Simulation summary

At the DFT-PBEsol level, Ba3V2O7 (I4/mmm) (spins alternating (100) planes) (remark: doubtful: the differences between the cells may be largely numerical noise or rounding) shows a ΔE with respect to the FM-initialized state of 0.12 meV per V atom.
At the DFT-PBEsol level, Al4GaFe7 (P-3m1) shows a magnetic moment per atom of 1.05 μB/atom.
According to DFT-PBEsol, Mg4RbPAs2 (P4/mmm) (fixed CsMg4PAs2 cell) has a modulus of rigidity (Hill average) of 13.95 GPa, a VRH Young's modulus of 35.28 GPa, an elastic stiffness constant C11 of 79.80 GPa, an elastic stiffness constant C12 of 12.22 GPa and an elastic stiffness constant C13 of 5.60 GPa.
At the DFT-PBEsol level, ZrSiC2 (P63mc) (remark: without LO-TO splitting) shows a highest phonon wavenumber at q = 0 (without LO–TO splitting) of 799 cm⁻¹.
According to DFT-HSE06, ZnPd3Sr2Ge4 (P-4m2) has a calculated electronic band gap of 0.00 eV.
According to MACE-MPA-0 (machine-learned potential), Cd2Zn4Ru (I4/mmm) has a bulk modulus B of 92 GPa.
According to DFT-PBEsol, Al2Ni3PdTi2 (P3m1) (-1% uniaxial deformation along [1-100]) has a mean atomic volume of 13.5 Å^3/atom.
At the PET-MAD-S 1.6 (machine-learned potential) level, Sn2Rh (Cmce) (-2% uniaxial deformation along [100]) shows a strain energy per atom of 3.384 meV/atom and a uniaxial stress (tension positive) of -2.715 GPa.